{"compound": "the gas-phase dissociative electron attachment e⁻ + GeF(hmds) → Ge(hmds) + F⁻", "system": "hmds: bis(trimethylsilyl)amido", "method": "PBE0-D3(BJ)//ωB97X-D3(BJ)", "remark": "not checked against measurements", "thermodynamic threshold energy at 0 K [eV]": 2.17}
{"compound": "gas-phase dissociative ionization e⁻ + TaCl4(NMe2) → TaCl4 + NMe2⁺ (rearranged) + 2 e⁻", "method": "ωB97M-V//ωB97X-D3(BJ)", "remark": "not checked against measurements", "thermodynamic threshold energy at 0 K [eV]": 8.90}
{"compound": "the gas-phase dissociative electron attachment e⁻ + Mo(NtBu)F → MoF + NtBu⁻", "method": "CCSD(T)//ωB97X-D3(BJ)", "remark": "not checked against measurements; some of this molecule's thresholds have a large triples correction", "thermodynamic threshold energy at 0 K [eV]": 4.82}
{"compound": "the gas-phase dissociative ionization e⁻ + SiCl4(NHMe2) → SiCl3(NHMe2) + Cl⁺ + 2 e⁻", "method": "CCSD(T)//ωB97X-D3(BJ)", "remark": "not checked against measurements", "thermodynamic threshold energy at 0 K [eV]": 17.15}
{"compound": "gas-phase dissociative ionization e⁻ + YEt2(OH) → YEt2 + OH⁺ + 2 e⁻", "method": "B2GP-PLYP-D3(BJ)//ωB97X-D3(BJ)", "remark": "not checked against measurements", "thermodynamic threshold energy at 0 K [eV]": 18.50}
{"compound": "gas-phase dissociative electron attachment e⁻ + Pt(CO)2(NCMe) → Pt(CO)2⁻ + MeCN", "system": "NCMe: acetonitrile", "method": "B2GP-PLYP-D3(BJ)//ωB97X-D3(BJ)", "remark": "not checked against measurements", "thermodynamic threshold energy at 0 K [eV]": -0.43}
{"compound": "the gas-phase dissociative electron attachment e⁻ + GeCl2(OEt) → GeCl(OEt) + Cl⁻", "method": "CCSD(T)//ωB97X-D3(BJ)", "remark": "not checked against measurements", "thermodynamic threshold energy at 0 K [eV]": -1.75}
{"compound": "the gas-phase dissociative electron attachment e⁻ + AsMe2(tBu) → AsMe(tBu)⁻ + CH3", "method": "CCSD(T)//ωB97X-D3(BJ)", "remark": "not checked against measurements", "thermodynamic threshold energy at 0 K [eV]": 1.84}